Calculated properties

We ran AM05 on a Cl_S center in a sheet of ordered Hf₀.₅Ti₀.₅SSe (1/12 substitution) and found that its E_vac − EF is 5.21 eV.

We ran DFT-r2SCAN on a (100) film of rhodium germanide (approximately 9 Å thick, with Sb on the outermost Ge sites) and found that its E_vac − EF is 4.52 eV.

We ran DFT-PBE on the (110) surface plane of ordered Hf₀.₅Zr₀.₅N (No. 123) (slab thickness = 11.3 Å) and found that its E_vac − EF is 2.18 eV.

When the (001) surface plane of FeAgAs (No. 129) (slab thickness = 18.0 Å) is calculated with DFT-PBE (remark: doubtful), the E_vac − EF is 3.55 eV.